{"compound": "CuAl2", "space_group": "No. 140", "method": "r²SCAN", "bulk modulus B (uniform strain, no internal relaxation) [GPa]": 113}
{"compound": "Os", "space_group": "No. 194", "method": "r²SCAN", "bulk modulus B (uniform strain, no internal relaxation) [GPa]": 436}
{"compound": "Al3Sc", "space_group": "No. 221", "method": "r²SCAN", "bulk modulus B (uniform strain, no internal relaxation) [GPa]": 92}
{"compound": "amorphous Cu50Zr50 (a-Cu50Zr50)", "system": "non-spin-polarized", "method": "r²SCAN", "remark": "not checked against measurements; a learned potential made the glass; rough, from one cell", "bulk modulus [GPa]": 120}
{"compound": "Zr", "space_group": "No. 194", "method": "r²SCAN", "bulk modulus B (uniform strain, no internal relaxation) [GPa]": 96}
{"compound": "amorphous W36Si14N50 (a-W36Si14N50)", "system": "non-spin-polarized", "method": "r²SCAN", "remark": "not checked against measurements; a learned potential made the glass; rough, from one cell", "bulk modulus [GPa]": 210}